Formula & Symmetry & Case & Method & Remark & Result \\
\hline
reaction CHCHCHCCH* + O* → CHCCHCHC* + OH* on the Cu(111) surface & - & - & RPBE//rev-vdW-DF2 & - & activation energy E$_{a}$ (reference: reactants adsorbed separately) 1.02 eV \\
loss of one H atom from adsorbed H$_{2}$O$_{2}$ to the Rh(111) surface, leaving OOH* and H*, at a PF$_{3}$ precoverage of 3.0 per nm² & - & 1.01 nm² cell & harmonic transition-state theory on RPBE//rev-vdW-DF2 & an adsorbed state may be short-lived; only an estimate, as no saddle converged; further bonds break past the saddle & log10 k$_{b}$ (s⁻¹ per site, unit coverages) at 300 °C 5.9 \\
amorphous HfO$_{2}$ bearing 6.7 OH groups per square nanometer & - & Cl atom (bonded to Al, and to Hf of the surface) of intact adsorbed AlMeCl2, coverage 0.84 per nm² & HSE06 ΔSCF on r2SCAN+rVV10 geometries & not checked against measurements; one small patch, and a learned potential made the glass; partly dissociated, with a bond stretched by over 18% & core-level Cl 2p3/2 binding-energy shift (relative to Cl bonded to Al in gaseous AlMeCl2) -3.37 eV \\
non-crystalline In-Ga oxide of metal composition In:Ga = 1:5 & - & O atom (bonded to 3 Ga; 3.19 Å from the defect) at an O vacancy (charge 0; the missing O was bonded to 3 Ga; nearest metals Ga at 1.5 Å, Ga at 1.7 Å, Ga at 1.9 Å, Ga at 3.6 Å and Ga at 3.6 Å) & r2SCAN & not checked against measurements; a learned potential made the glass; with the core hole its sign may differ & O 1s XPS binding energy shift (initial-state approximation) referenced to the mean of all O sites in the defect-free film 0.42 eV; initial-state O 1s core-level binding energy shift relative to the same atom in the defect-free structure -0.26 eV \\
pristine hexagonal La$_{2}$O$_{3}$(0001) & - & band of the symmetric C-H stretch of CH3 bonded to Si (3 modes per cell) at the reacting site after the step SiMe3(NMe2) → SiMe3* + NMe2*, 1.2 nm² cell & r2SCAN+rVV10 & not checked against measurements; the product may have lower forms & IR intensity per cell with the field normal to the surface 3.2 km/mol \\
(111)-oriented germanium in which every top surface atom carries one H atom & - & etch step (*Ge)SiCl3 + HCl(g) → *GeH + SiCl4(g) (HCl breaking the last Si-Ge back bond), 1.25 nm² cell & transition-state theory on HSE06-D3(BJ)//r2SCAN+rVV10 & r2SCAN+rVV10 missed its lab check on barriers & base-10 logarithm of the reaction rate in s⁻¹ per unoccupied site, starting from the gaseous reactant at 1 Torr and 25 °C -28.3; base-10 logarithm of the reaction rate in s⁻¹ per unoccupied site, starting from the gaseous reactant at 1 Torr and 250 °C -15.0; base-10 logarithm of the reaction rate in s⁻¹ per unoccupied site, starting from the gaseous reactant at 1 Torr and 600 °C -7.8; log₁₀ of the surface reaction rate constant k (s⁻¹) from the adsorbed state at 25 °C -23.6; log₁₀ of the surface reaction rate constant k (s⁻¹) from the adsorbed state at 250 °C -8.9 \\
hydroxylated β-Ga$_{2}$O$_{3}$(010) with 5.8 terminal and 5.8 bridging OH/nm² & - & reaction O-H* + AlCl3 → O-AlCl2* + HCl (first ligand exchange), 1.37 nm² cell & ωB97M-V//r2SCAN+rVV10 & r2SCAN+rVV10 missed its lab check on barriers; a lower path may exist; the saddle may be that of another motion & E$_{a}$ (relative to an intermediate) 1.13 eV; transition state energy with respect to the isolated reactants -2.10 eV; reverse reaction barrier measured from an intermediate 1.09 eV \\
HfZrO4 & Pc & Ga on Hf's site next to N on O's site, polar orthorhombic phase, Hf and Zr in alternate (001) planes, charge +1, spin 1/2, on the O site with 2 Hf and 1 Zr at a mean 2.11 Å, about C1 symmetry, nucleus: Ga with 4 O at 1.86 to 2.15 Å and 1 N at 1.92 Å, part of the defect, 1.92 Å from the atom with the most spin & HSE06 & the isotropic part lacks core polarization & Fermi contact term for ⁶⁹Ga -161 MHz; ⁶⁹Ga anisotropic hyperfine parameter b (A∥ = a + 2b) 3.11 MHz \\
the reaction AlCl2I* → AlClI* + Cl* on Al-terminated NiAl(100) & - & - & rev-vdW-DF2 & this method missed its lab check & reaction barrier measured from the adsorbed reactant 0.28 eV; energy of the activated complex relative to the reactant in the gas phase -2.63 eV \\
amorphous indium gallium zinc oxide with an atomic ratio of In:Ga:Zn = 1:2:1 & - & O atom (bonded to 1 In, 1 Ga and 1 Zn; 3.09 Å from the defect) at interstitial H (charge -1; as H on metal; nearest metals In at 1.7 Å, Ga at 2.5 Å, Ga at 3.1 Å, Ga at 3.1 Å and In at 3.2 Å) & LAK on r2SCAN geometries & such values missed their lab check; a learned potential made the glass; usually not the lowest form at this charge & nuclear quadrupole coupling constant C_Q of ¹⁷O -3.99 MHz \\
ordered ZnSe$_{0.25}$S$_{0.75}$ & P$\bar{4}$3m & sulfur-site tin (Sn$_\text{S}$), an ordered alloy, with the pure elements as reservoirs & r2SCAN with HSE06 band edges & not checked against measurements & formation energy with the Fermi level at midgap 4.53 eV; q minimizing the formation energy E$_{f}$(q) at E$_{F}$ = E$_{g}$/2 above the VBM 0.00 e \\
gallium(III) arsenide (GaAs) & - & arsenic-on-gallium antisite defect paired with a missing gallium atom (As$_\text{Ga}$–V$_\text{Ga}$), charge 0, spin 1/2, about C1 symmetry, nucleus: As with 4 As at 2.48 Å, part of the defect, 4.67 Å from the atom with the most spin & DD-PBE0 on HSE06 geometries & probably depends on the cell's size; rough, as it's sensitive to the k-mesh; the isotropic part lacks core polarization & ⁷⁵As isotropic hfcc -6.43 MHz; ⁷⁵As dipolar hyperfine coupling A$_{dip}$ (A∥ = A$_{iso}$ + 2A_dip) 0.19 MHz \\
amorphous SiO2 with 1.4 free OH per nm² & - & one impact of a neutral 35 eV Ar atom, incident along the normal, on a line that passes 0.34 Å from O 0.6 Å below the top and 1.46 Å from Si 1.2 Å below the top, slab at 0 K, at the moment of the greatest force on the projectile & r2SCAN & not checked against measurements; one trajectory, not a mean; a learned potential made the glass & potential energy V (zero for the slab at rest with the projectile far away) 11.61 eV \\
the reaction SiH3Cl* → SiH3* + Cl* on Ni/Si-terminated NiSi(111) precovered with 1.9 Me-amd per nm² & - & 1.54 nm² cell, Me-amd: N,N'-dimethylacetamidinate & harmonic transition-state theory on r2SCAN+rVV10//rev-vdW-DF2 & the same calculation in rev-vdW-DF2 missed its lab check on clean surfaces' barriers; an adsorbed state may be short-lived; the saddle has no imaginary mode on a rigid slab; the layer rearranges into a higher form than its reference, and a lower one may exist; the search may have missed a lower arrangement of the layer; a lower path, on which other bonds change too, may exist; the barrier may be too low, as DFT didn't follow the whole path; getting through the layer probably has a higher barrier & base-10 logarithm of the forward reaction rate constant in s⁻¹ at 200 °C 7.3; base-10 logarithm of the forward reaction rate constant in s⁻¹ at 300 °C 8.0; base-10 logarithm of the forward reaction rate constant in s⁻¹ at 400 °C 8.4 \\
interstitial O$_{2}$ molecule in a-InGaZnO of composition In:Ga:Zn = 5:1:3 & - & at a site beside a void where it rests at charge 0 as a triplet O2 molecule, with O bonded to Zn at 2.18 Å, Zn at 2.28 Å, and O bonded to In at 2.60 Å & r2SCAN & a learned potential made the glass; not checked against measurements, and a related check on crystals missed; one site in one model & (1-/2-) CTL below the CBM 0.08 eV \\
gas-phase ligand exchange MoH2(EtCp)2 + SiH2Cl2 → MoH(EtCp)2Cl + SiH3Cl & - & - & ωB97X-D3(BJ) & - & r_Mo–Cl (new bond in product 1) 2.46 Å; Mayer bond order of the new Mo-Cl bond in the first product 0.81; Hirshfeld partial charge on the Mo atom of the first product 0.43 e; r(Si–H) for the bond formed in the second product 1.48 Å; Mayer bond order (MBO) of the newly formed Si–H bond in the second product 0.95; q(Si) (Hirshfeld, second product) 0.34 e \\
non-crystalline Ga-Zn oxide of metal composition Ga:Zn = 5:1 & - & Ga atom (bonded to 4 O at 1.83 to 1.90 Å) (the lower in coupling of 2 such), defect-free, quenched sample 3 & r2SCAN & such values missed their lab check; a learned potential made the glass & gallium-71 quadrupolar coupling C_Q 12.5 MHz; electric field gradient asymmetry parameter 0.64 \\
bilayer of α-In2Se3-type Al2Se3 (fourfold side down) on α-In2Se3-type Al2Se3 (fourfold side up) in AcBbA CbBaC stacking & - & sites lettered from the bottom, anions in capitals & r2SCAN+rVV10 & not checked against measurements & computed energy band gap 1.91 eV \\
divanadium nitride (V$_{2}$N) & P$\bar{3}$1m & solute Ca atoms, rich limits set by the pure elements or spontaneous vacancies, ignoring other compounds & r2SCAN & this method missed its lab check & equilibrium activation energy Q for diffusion via V vacancies in the V-rich limit, measured from its lowest-energy site 4.87 eV; activation energy for V-vacancy-mediated diffusion at equilibrium under N-rich conditions, referenced to the most stable site 3.22 eV \\
gas-phase addition MoO2(acac)2 + BH3 → MoH(O)(BH2O)(acac)2 & - & acac: acetylacetonate & ωB97X-D3(BJ) & - & reaction entropy change ΔS at 298 K and a pressure of 1 bar -145.7 J/(mol K); reaction zero-point energy change ΔE$_{ZPE}$ 13.7 kJ mol⁻¹ \\
(0001)-oriented β-Si$_{3}$N$_{4}$ with a mixed surface termination of F (6.0 per nm²) and NH (6.0 per nm²) & - & ligand transfer F* + SiHCl(CH3)2 → Cl* + SiHF(CH3)2, which hands Cl to a top Si atom (originally bonded to 3 N and 1 F), 1.50 nm² cell & r2SCAN+rVV10 & - & ΔE$_{ZPE}$ for the barrier measured from the adsorbed state -0.01 eV; ZPE(TS) − ZPE(separated reactants) 0.03 eV; zero-point vibrational energy correction to the adsorption energy before reaction 0.04 eV; ΔE$_{ZPE}$ for the reaction, from isolated reactants to isolated products -0.01 eV \\
reaction Ru(dmbd)(CO)3* → Ru(CH3C(CH)C(CH2)CH3)(CO)3* + H* on Ru(10-15) & - & dmbd: 2,3-dimethylbutadiene & r2SCAN+rVV10//rev-vdW-DF2 & this method puts whole depositions too far uphill & ΔE$_{r}$ (each adsorbed species calculated separately) -0.71 eV \\
alpha-bismuth(III) telluride & - & silicon in an interstitial position (Si$_\text{i}$), in the growth that favours it most, with chemical potentials relative to the elements of 0 eV for Si & r2SCAN+rVV10 with HSE06 band edges + a hydrogenic model with r2SCAN's band mass & a lower state may be missing; not checked against measurements & defect formation energy at the valence band maximum (q = +1) 1.37 eV; defect formation energy at the valence band maximum (q = 0) 2.21 eV \\
reaction Al(CH3CH(CH2)CH3)(hfac)* → Al(CH3CH(CH2)CH3)* + hfac* on Al/Cu-terminated θ-CuAl2(101) & - & hfac: hexafluoroacetylacetonate & rev-vdW-DF2 & the saddle has no imaginary mode on a rigid slab & Al-O bond length in the transition state (breaking bond) 3.16 Å; net Bader charge on the adsorbate in the activated complex -1.79 e; change in forward activation energy on including zero-point energy -0.04 eV \\